Simulation summary

Formula  Space group  Functional  Remark  Result
trigonal BaSr2TiSn2O9  P-3m1  rigid-ion Morse (force field)  -  polycrystalline shear modulus in the Voigt-Reuss-Hill approximation 90.60 GPa; E_VRH 228.2 GPa; elastic tensor component C11 285.9 GPa; elastic tensor component C12 98.94 GPa; elastic tensor component C13 89.78 GPa; elastic tensor component C33 295.4 GPa
cubic Ga4SbAs3  P-43m  PET-OMAD-S (machine-learned potential)  -  polycrystalline shear modulus in the Voigt-Reuss-Hill approximation 35.58 GPa; E_VRH 89.15 GPa; alloy formation enthalpy from the F-43m parent compounds GaSb and GaAs 19.46 meV per atom
cubic Hg4Se3S  P-43m  Stillinger-Weber (force field)  -  polycrystalline shear modulus in the Voigt-Reuss-Hill approximation 19.98 GPa; E_VRH 53.49 GPa; alloy formation enthalpy from the F-43m parent compounds HgSe and HgS 2.589 meV per atom; νH 0.339; longitudinal sound speed in the polycrystalline material 3.174 km/s; polycrystalline shear wave velocity 1.568 km/s
cubic Ga4AsP3  P-43m  PET-OMAD-S (machine-learned potential)  -  polycrystalline shear modulus in the Voigt-Reuss-Hill approximation 41.92 GPa; E_VRH 105.7 GPa; maximum zone-centre vibrational frequency of the computational cell 345.9 cm⁻¹; alloy formation enthalpy from the F-43m parent compounds GaAs and GaP 4.980 meV per atom; νH 0.261; empirical Vickers hardness estimate 6.330 GPa
monoclinic MgCdZn6O8  Cm  SevenNet-l3i5 (machine-learned potential)  -  polycrystalline shear modulus in the Voigt-Reuss-Hill approximation 35.56 GPa; E_VRH 97.18 GPa; maximum zone-centre vibrational frequency of the computational cell 528.0 cm⁻¹; alloy formation enthalpy from the Pm parent compounds MgZn3O4 and CdZn3O4 3.376 meV per atom
tetragonal WGeSi  I4mm  PET-OMat-S (machine-learned potential)  -  polycrystalline shear modulus in the Voigt-Reuss-Hill approximation 138.2 GPa; E_VRH 333.1 GPa; elastic tensor component C11 325.9 GPa; elastic tensor component C12 136.8 GPa; elastic tensor component C13 91.95 GPa; elastic tensor component C33 403.9 GPa
orthorhombic TiNbP2  Imm2  MACE-MPA-0 (machine-learned potential)  -  polycrystalline shear modulus in the Voigt-Reuss-Hill approximation 100.1 GPa; E_VRH 252.7 GPa; νH 0.263; longitudinal sound speed in the polycrystalline material 7.509 km/s; polycrystalline shear wave velocity 4.261 km/s; elastic Debye temperature θD 568.5 K
orthorhombic Na12Au2CuAgO8  Amm2  MACE-MPA-0 (machine-learned potential)  -  polycrystalline shear modulus in the Voigt-Reuss-Hill approximation 15.59 GPa; E_VRH 41.02 GPa; maximum zone-centre vibrational frequency of the computational cell 610.1 cm⁻¹; alloy formation enthalpy from the Cmmm parent compounds Na6AuCuO4 and Na6AuAgO4 1.167 meV per atom
orthorhombic Ta2Nb3N5  Amm2  PET-MAD-S 1.6 (machine-learned potential)  -  polycrystalline shear modulus in the Voigt-Reuss-Hill approximation 211.8 GPa; E_VRH 504.8 GPa
monoclinic Li2Al2SeS3  Pm  DFT-PBE  -  polycrystalline shear modulus in the Voigt-Reuss-Hill approximation 17.28 GPa; E_VRH 44.28 GPa; maximum zone-centre vibrational frequency of the computational cell 551.1 cm⁻¹; alloy formation enthalpy from the R3m parent compounds LiAlS2 and LiAlSe2 -14.57 meV per atom
GeSi9  Cm  GFN1-xTB (tight binding)  -  polycrystalline shear modulus in the Voigt-Reuss-Hill approximation 45.33 GPa; E_VRH 115.0 GPa; νH 0.269; empirical Vickers hardness estimate 6.845 GPa
SnGe2SiO8  Pmmm  DFT-r2SCAN  -  polycrystalline shear modulus in the Voigt-Reuss-Hill approximation 141.8 GPa; E_VRH 360.4 GPa; νH 0.270; longitudinal sound speed in the polycrystalline material 8.671 km/s; polycrystalline shear wave velocity 4.864 km/s; elastic Debye temperature θD 755.8 K
monoclinic ScGa2AlN4  Cm  SevenNet-l3i5 (machine-learned potential)  -  polycrystalline shear modulus in the Voigt-Reuss-Hill approximation 93.54 GPa; E_VRH 243.9 GPa; maximum zone-centre vibrational frequency of the computational cell 668.9 cm⁻¹; alloy formation enthalpy from the C2/m parent compounds Sc3AlN4 and Ga3AlN4 -19.83 meV per atom; νH 0.304; longitudinal sound speed in the polycrystalline material 7.710 km/s
tetragonal CdInGaSe4  I-4  PET-OMAD-S+D3(BJ) (machine-learned potential)  -  polycrystalline shear modulus in the Voigt-Reuss-Hill approximation 19.55 GPa; E_VRH 50.68 GPa; elastic tensor component C11 58.15 GPa; elastic tensor component C12 36.70 GPa; elastic tensor component C13 33.30 GPa; elastic tensor component C33 51.46 GPa
hexagonal Ti3CrMo2N6  P-6  PET-OMat-S (machine-learned potential)  -  polycrystalline shear modulus in the Voigt-Reuss-Hill approximation 125.4 GPa; E_VRH 323.8 GPa; elastic tensor component C11 408.9 GPa; elastic tensor component C12 207.8 GPa; elastic tensor component C13 131.3 GPa; elastic tensor component C33 573.3 GPa
MgCdO2  P4/mmm  PET-MAD-S 1.6 (machine-learned potential)  -  polycrystalline shear modulus in the Voigt-Reuss-Hill approximation 74.03 GPa; E_VRH 190.6 GPa; alloy formation enthalpy from the Fm-3m parent compounds CdO and MgO 142.2 meV per atom; νH 0.287; longitudinal sound speed in the polycrystalline material 6.392 km/s; polycrystalline shear wave velocity 3.494 km/s
orthorhombic Sn2SiGeO8  Immm  MACE-MPA-0 (machine-learned potential)  -  polycrystalline shear modulus in the Voigt-Reuss-Hill approximation 113.0 GPa; E_VRH 286.3 GPa; maximum zone-centre vibrational frequency of the computational cell 777.2 cm⁻¹; alloy formation enthalpy from the Cmmm parent compounds SnGeO4 and SnSiO4 2.442 meV per atom
ScGa3Al2N6  Cm  DFT-PBEsol  -  polycrystalline shear modulus in the Voigt-Reuss-Hill approximation 85.51 GPa; E_VRH 221.8 GPa; νH 0.297
cubic SrCa3  Pm-3m  DFT-PBE  doubtful: differences from other cells or methods may come from unequal k-meshes, smearings or other settings  polycrystalline shear modulus in the Voigt-Reuss-Hill approximation 6.69 GPa; E_VRH 17.56 GPa; νH 0.313; longitudinal sound speed in the polycrystalline material 3.586 km/s; polycrystalline shear wave velocity 1.871 km/s; elastic Debye temperature θD 175.0 K
tetragonal Si5C3Ge2  I-4m2  PET-OMat-S (machine-learned potential)  -  polycrystalline shear modulus in the Voigt-Reuss-Hill approximation 64.14 GPa; E_VRH 165.4 GPa; elastic tensor component C11 178.8 GPa; elastic tensor component C12 103.1 GPa; elastic tensor component C13 100.5 GPa; elastic tensor component C33 216.8 GPa
monoclinic Ti6CN5  C2/m  PET-MAD-S 1.6 (machine-learned potential)  -  polycrystalline shear modulus in the Voigt-Reuss-Hill approximation 160.4 GPa; E_VRH 396.4 GPa; νH 0.236
triclinic TeSe8  P1  SevenNet-l3i5+D3(BJ) (machine-learned potential)  doubtful: it relaxed to a cell whose proportions differ from the given one's by over 8%  polycrystalline shear modulus in the Voigt-Reuss-Hill approximation 9.99 GPa; E_VRH 27.00 GPa; maximum zone-centre vibrational frequency of the computational cell 226.9 cm⁻¹; alloy formation energy referenced to the P3121 phases of tellurium and selenium -8.005 meV per atom; νH 0.351; longitudinal sound speed in the polycrystalline material 2.842 km/s
Cd4Te3Se  P-43m  vdW-DF-cx  -  polycrystalline shear modulus in the Voigt-Reuss-Hill approximation 10.76 GPa; E_VRH 29.98 GPa; alloy formation enthalpy from the F-43m parent compounds CdTe and CdSe 9.762 meV per atom; νH 0.394; longitudinal sound speed in the polycrystalline material 3.252 km/s; polycrystalline shear wave velocity 1.363 km/s
monoclinic LiNaAg2O2  C2/c  MACE-MPA-0 (machine-learned potential)  -  polycrystalline shear modulus in the Voigt-Reuss-Hill approximation 18.23 GPa; E_VRH 49.00 GPa; maximum zone-centre vibrational frequency of the computational cell 489.6 cm⁻¹; νH 0.344; longitudinal sound speed in the polycrystalline material 3.843 km/s; polycrystalline shear wave velocity 1.875 km/s